{"compound": "low-density amorphous InGaZnO4 (4.75 g/cm³)", "system": "H atom (of a hydroxyl; nearest O at 0.966 and 2.90 Å; its O has In at 2.23 Å (which has 5 O), In at 2.26 Å (5 O), Zn at 2.37 Å (4 O)) at interstitial H (charge +1; as a hydroxyl; nearest metals In at 2.7 Å, In at 2.8 Å, Zn at 2.9 Å, In at 3.2 Å and In at 3.6 Å)", "method": "LAK on r2SCAN geometries", "remark": "such values missed their lab check, which had only other elements; a learned potential made the glass; includes a lasting rearrangement of the glass", "quadrupole coupling C_Q of ²H [MHz]": 0.309, "field-gradient asymmetry η": 0.02}